Computed values

rhombohedral LaAlO3 in R-3c, Mn on Al's site, net spin 3 μB at charge +1 and 4 μB at charge 0 | HISS (remark: a lower electronic state was found; such values missed their lab check) | relaxation energy (charge +1, from the geometry of charge 0) 1.43 eV | Huang Rhys factor (charge +1, from the geometry of charge 0) 32 | effective phonon energy (charge +1, along the +1/0 configuration coordinate) 40 meV | relaxation energy (charge 0, from the geometry of charge +1) 1.55 eV | Huang Rhys factor (charge 0, from the geometry of charge +1) 36 | effective phonon energy (charge 0, along the +1/0 configuration coordinate) 39 meV
one H substituting for O in amorphous In-Ga-Sn oxide (In:Ga:Sn = 4:1:1), site mean | HSE06 (relaxed in HSE06) + transition-state theory with r2SCAN prefactors (remark: a learned potential made the glass; not checked against measurements; in r2SCAN it would probably ionise first at some sites) | log10 of the lowest-barrier hop's rate per second (charge +1, from H on metal to a hydroxyl, at 100 °C) 0.2 | log10 of the lowest-barrier hop's rate per second (charge +1, from H on metal to a hydroxyl, at 250 °C) 3.8 | log10 of the lowest-barrier hop's rate per second (charge +1, from H on metal to a hydroxyl, at 400 °C) 5.9